Computed values

Calculations on Y2SeS2 (space group C2/c) with r2SCAN+rVV10 yield an enthalpy of formation of -2.32 eV/atom.